Simulation summary

GGA-PBEsol predicts that tetragonal CoRh in P4/mmm (remark: doubtful: it includes the strain energy of another functional's geometry) has a ΔE vs. R-3m order of 11.43 meV atom⁻¹.
PET-OMAD-S+D3(BJ) (machine-learned potential) predicts that rhombohedral ordered In$_{0.75}$Ga$_{0.25}$P$_{0.25}$As$_{0.75}$ in R3m (uniaxially strained by -1.5% along [11-20]) has an E$_{strained}$ − E$_{unstrained}$ of 1.435 meV atom⁻¹ and a σ (uniaxial, tension positive) of -1.163 GPa.
MEAM (force field) gives tetragonal Ni$_3$Co$_3$Fe$_2$ in P-4m2 (biaxial ε$_∥$ = -1%, (001) plane) a volume of 11 Å³/atom.
GGA-PBE predicts that tetragonal BiTiLa$_2$O$_6$ in P4/mmm (remark: doubtful) has a DOS within ~0.2 eV of E$_F$ of 0.701 states/eV per atom and a spin polarization P close to the Fermi level of 44.05 %.
GGA-PBE gives Mn2Fe4CdPb in R-3m a heat of formation of 0.5 eV per atom.
MACE-MPA-0 (machine-learned potential) gives MgPbSn2O6 in R3 a heat of formation of -1.9 eV per atom.
PET-OMAD-S (machine-learned potential) gives hexagonal Pt$_5$La in P6/mmm (+1.6% strain along [1-100], no Poisson relaxation) an E$_{strained}$ − E$_{unstrained}$ of 3.651 meV atom⁻¹ and a σ (uniaxial, tension positive) of 3.839 GPa.
MACE-MPA-0 (machine-learned potential) predicts that HfZrTiN3 in C2/c has a bulk elastic modulus of 260 GPa.
PET-OMat-S (machine-learned potential) gives orthorhombic Al$_3$P$_2$As in Imm2 a lowest Γ-point phonon frequency excluding acoustic modes (imaginary reported as negative) of 109.0 cm^-1.
MACE-MPA-0 (machine-learned potential) predicts that trigonal ordered MgS$_{0.75}$Te$_{0.25}$ in P3m1 has a volume of 26 Å³/atom.
GGA-PBE predicts that trigonal Nb$_4$Ta$_3$ZrN$_8$ in P3m1 (biaxial ε$_∥$ = -0.75%, (0001) plane) has a DOS within ~0.4 eV of E$_F$ of 0.232 states/eV per atom, an E$_{strained}$ − E$_{unstrained}$ of 2.852 meV atom⁻¹ and an average in-plane stress (tensile positive) of -5.410 GPa.
GGA-PBE predicts that tetragonal AlNiCoNb in P4mm (remark: without LO-TO splitting) has a highest phonon wavenumber at q = 0 (without LO–TO splitting) of 327 cm^-1.
PBE+D3(BJ) gives rhombohedral InAu in R-3m a DOS within ~0.2 eV of E$_F$ of 0.353 states/eV per atom, a Fermi-surface average of v$_F$ of 12.80 10⁵ m/s and a total energy with respect to the Cmmm structure of -5.65 meV atom⁻¹.
GGA-PBE gives a 2D sheet of MoW$_2$S$_6$ (uniaxial strain of +4.8% parallel to the shortest primitive vector, no Poisson relaxation) a CBM effective mass of 0.33 m_0.
HSE gives monoclinic H$_4$MnO$_2$BrCl in Cm (uniaxially strained by +1% along [010]) a maximum spin magnetic moment on a single atom of 4.599 μ_B.
GGA-PBEsol gives cubic MnKCsF$_6$ in F-43m a calculated density of 3.569 g/cm³, a ⟨d$_{NN}$⟩ of 2.092 Å, a cell length a of 8.593 Å and a mean K-site bond distance (CN = 12) of 3.056 Å.
LDA gives YSc2N3 in P-3m1 (-2% biaxial strain in the (10-10) plane) a DOS within ~0.2 eV of E$_F$ of 0.036 states/eV per atom.
PBE+D3(BJ) gives monoclinic ordered GaTe$_{0.5}$Se$_{0.25}$S$_{0.25}$ in Cm a volume of 26 Å³/atom.
PET-OMat-S (machine-learned potential) predicts that trigonal PtCoFe in P3m1 (remark: without LO-TO splitting) has a highest phonon wavenumber at q = 0 (without LO–TO splitting) of 255 cm^-1.
PET-OMAD-S (machine-learned potential) gives L12 Co$_3$Ta in Pm-3m a VRH shear modulus G of 146.8 GPa, an E$_{VRH}$ of 368.2 GPa, a second-order elastic constant C$_{11}$ of 381.2 GPa, a second-order elastic constant C$_{12}$ of 184.2 GPa, a second-order elastic constant C$_{44}$ of 191.8 GPa and a Poisson's ratio (Voigt–Reuss–Hill average) of 0.254.
GGA-PBEsol predicts that triclinic SnCuF$_6$ in P-1 has a maximum spin magnetic moment on a single atom of 0.741 μ_B.
HSE06@PBE gives orthorhombic Zn$_3$O$_2$S in Imm2 (at 3 GPa) a calculated minimum direct band gap of 1.713 eV.
GGA-PBEsol predicts that tetragonal Fe$_2$BiLaO$_6$ in P4/mmm has a volume of 11 Å³/atom.
PBE+U gives cubic Ga$_{12}$IrGd$_4$ in Im-3m a cell length a of 8.687 Å.